First-principles data

Q: What does hybrid DFT (HSE06) give for Gd7Ni8AlO16 (P-1) (remark: the magnetic order is undecided)?
A: The magnetic moment is 1.28 μ_B/atom.

Task: estimate the hybrid DFT (HSE06) result for Fe-langasite Sr$_{3}$Fe$_{3}$TaSi$_{2}$O$_{14}$ (remark: the magnetic order is undecided).
Answer: magnetic moment 0.22 μ_B/atom

Task: estimate the hybrid DFT (HSE06) result for KAg$_{7}$Ta$_{4}$Nb$_{4}$O$_{24}$ (I4mm, tetragonal).
Answer: magnetic moment 0.00 μ_B/atom

Q: What does r²SCAN+rVV10 give for hcp elemental gadolinium (P6$_{3}$/mmc, hexagonal)?
A: The magnetic moment is 7.93 μ_B/atom.
In experiments on Gd (P63/mmc), the saturation moment per atom is 7.56 μB (extrapolated to 0 K).

Q: What does DFT (r2SCAN) give for ordered Sr$_{0.75}$Ca$_{0.25}$TiO$_{3}$ (Pm, monoclinic)?
A: The magnetic moment is 0.00 μ_B/atom.

Task: estimate the r²SCAN+U result for cavoite (CaV$_{3}$O$_{7}$) (remark: the magnetic order is undecided).
Answer: magnetic moment 0.00 μ_B/atom

Task: estimate the HSEsol result for Mg2CdO3 (P-3m1).
Answer: magnetic moment 0.00 μ_B/atom

Task: estimate the DFT (r2SCAN) result for MgHf$_{3}$Pt$_{2}$ (Fd-3m, cubic).
Answer: magnetic moment 0.00 μ_B/atom

Task: estimate the hybrid DFT (HSE06) result for mullite-type YMn2O5.
Answer: magnetic moment 0.00 μ_B/atom

Q: What does DFT (r2SCAN) give for HoSc2Fe9 (R-3m) (remark: 4f moments left out)?
A: The magnetic moment is 1.57 μ_B/atom.

Task: estimate the DFT (r2SCAN) result for Mn$_{2}$Co$_{3}$Ga (Cmmm, orthorhombic).
Answer: magnetic moment 1.40 μ_B/atom

Task: estimate the DFT-PBEsol result for BaCu$_{2}$Ga (R-3m, rhombohedral).
Answer: magnetic moment 0.00 μ_B/atom

Q: What does DFT (r2SCAN) give for Sc$_{2}$Ti$_{2}$N$_{3}$ (R-3m, rhombohedral)?
A: The magnetic moment is 0.00 μ_B/atom.

Task: estimate the r²SCAN+rVV10 result for Bi3Sb (R3m).
Answer: magnetic moment 0.00 μ_B/atom

Q: What does hybrid DFT (HSE06) give for La$_{3}$BeScS$_{7}$ (P6$_{3}$, hexagonal)?
A: The magnetic moment is 0.00 μ_B/atom.

Task: estimate the DFT (r2SCAN) result for Zr$_{4}$NiP (P4/nbm, tetragonal).
Answer: magnetic moment 0.00 μ_B/atom

Task: estimate the r²SCAN+rVV10 result for SrZnGe$_{2}$ (Cmcm, orthorhombic).
Answer: magnetic moment 0.00 μ_B/atom

Task: estimate the r²SCAN+rVV10 result for Na$_{5}$TlF$_{8}$ (Immm, orthorhombic).
Answer: magnetic moment 0.00 μ_B/atom

Q: What does DFT (r2SCAN) give for CaHf3N4 (Cmmm)?
A: The magnetic moment is 0.00 μ_B/atom.

Task: estimate the B3LYP result for La$_{7}$Ag$_{8}$RhO$_{16}$ (R-3m, rhombohedral).
Answer: magnetic moment 0.00 μ_B/atom

Task: estimate the r²SCAN+rVV10 result for IrSb16Si15Te48 (P1) (remark: the magnetic order is undecided).
Answer: magnetic moment 0.00 μ_B/atom

Task: estimate the DFT-PBEsol result for AlB2-type TaB2 (P6/mmm).
Answer: magnetic moment 0.00 μ_B/atom

Q: What does r²SCAN+rVV10 give for BiScS$_{3}$ (R3c, rhombohedral)?
A: The magnetic moment is 0.00 μ_B/atom.

Task: estimate the DFT (r2SCAN) result for KSmF$_{4}$ (Pnma, orthorhombic) (remark: 4f moments left out).
Answer: magnetic moment 0.00 μ_B/atom

Task: estimate the r²SCAN+rVV10 result for dibismuth tritelluride (P2$_{1}$/m, monoclinic).
Answer: magnetic moment 0.00 μ_B/atom

Task: estimate the DFT (r2SCAN) result for Li$_{3}$Zn$_{3}$Ge$_{6}$O$_{16}$ (P2$_{1}$, monoclinic).
Answer: magnetic moment 0.00 μ_B/atom

Q: What does DFT (r2SCAN) give for Hg7Cd5 (C2/m)?
A: The magnetic moment is 0.00 μ_B/atom.

Task: estimate the DFT (r2SCAN) result for Tb$_{2}$Ta$_{3}$Si$_{4}$ (P2$_{1}$/c, monoclinic) (remark: 4f moments left out).
Answer: magnetic moment 0.00 μ_B/atom

Q: What does DFT (r2SCAN) give for Ce$_{2}$FeO$_{5}$ (Pnma, orthorhombic)?
A: The magnetic moment is 0.00 μ_B/atom.

Task: estimate the DFT (r2SCAN) result for CrFe$_{2}$B$_{4}$ (Immm, orthorhombic).
Answer: magnetic moment 0.00 μ_B/atom

Q: What does DFT (r2SCAN) give for LaAg$_{2}$ (Imma, orthorhombic)?
A: The magnetic moment is 0.00 μ_B/atom.

Task: estimate the DFT (r2SCAN) result for Bi$_{15}$ScO$_{24}$ (Pm, monoclinic).
Answer: magnetic moment 0.00 μ_B/atom